Simulation summary

With the study of adsorption in the RPA (on RPBE's orbitals and structures), we obtain for a (001) slab of TaNiB2 (Pnma, orthorhombic) a RPA energy of CO bound to a single surface atom minus that at its lowest-energy other site of -0.10 eV.